Calculated properties

formula; system; method; remark; result
α-cristobalite SiO2(101) with a surface OCH3 density of 4.9 nm⁻²; "surface O atom (bonded to Si, and to In of the adsorbate; 1.2 Å below the adsorbate-free surface's top heavy atom) beside reacted InMe3 (split into C2H6In (on O) and C2H6 (with CH3 from the slab, with no bond to the surface)), adsorbed at a surface density of 0.61 × 10¹⁴ per cm²"; r2SCAN ΔSCF on r2SCAN+rVV10 geometries; "its lab check passed, but had no case like this; other products may be lower"; "E_B(O 1s) (adsorbate-free surface E_vac = 0, calibrated to one experimental line) 535.01 eV; ΔE_B(O 1s) relative to the substrate line -1.84 eV; initial-state O 1s chemical shift referenced to the substrate signal -1.22 eV; final-state contribution to the O 1s core-level shift relative to the substrate peak -0.62 eV"
OH-terminated m-ZrO2(001) (7.5 bridging OH nm⁻²); "O atom (in C9H21O3Ti; bonded to C and Ti, and to Zr of the surface) of the adsorbed product of the step O-H* + Ti(OiPr)4 → O-Ti(OiPr)3* + iPrOH, adsorbed at a surface density of 0.93 × 10¹⁴ per cm²"; HSE06 ΔSCF on r2SCAN+rVV10 geometries; "its lab check passed, but had no case like this; the product may have lower forms"; "E_B(O 1s) (adsorbate-free surface E_vac = 0, calibrated to one experimental line) 536.19 eV; ΔE_B(O 1s) relative to the substrate line 1.14 eV"
OH-terminated m-HfO2(001) (7.6 bridging OH nm⁻²); "O atom (in C9H21O3Ti; bonded to C and Ti, and to Hf of the surface) of the adsorbed product of the step O-H* + Ti(OiPr)4 → O-Ti(OiPr)3* + iPrOH, adsorbed at a surface density of 0.95 × 10¹⁴ per cm²"; HSE06 ΔSCF on r2SCAN+rVV10 geometries; "its lab check passed, but had no case like this; the product may have lower forms"; "E_B(O 1s) (adsorbate-free surface E_vac = 0, calibrated to one experimental line) 536.35 eV; ΔE_B(O 1s) relative to the substrate line 1.04 eV"
hydroxylated α-Al2O3(0001) surface with 15.3 bridging OH groups per nm²; "surface O atom (bonded to 2 Al, and to Si of the adsorbate; level with the adsorbate-free surface's top heavy atom; one of 2 alike) beside the adsorbed product of the step O-H* + O-SiH3* → (O)2SiH2* + H2 (earlier: SiH3(NiPr2) binds at O-H and loses NiPr2 as HNiPr2), adsorbed at a surface density of 0.73 × 10¹⁴ per cm²"; r2SCAN ΔSCF on r2SCAN+rVV10 geometries; "its lab check passed, but had no case like this; the product may have lower forms"; "E_B(O 1s) (adsorbate-free surface E_vac = 0, calibrated to one experimental line) 535.05 eV; ΔE_B(O 1s) relative to the substrate line 0.81 eV; initial-state O 1s chemical shift referenced to the substrate signal 0.39 eV; final-state contribution to the O 1s core-level shift relative to the substrate peak 0.42 eV"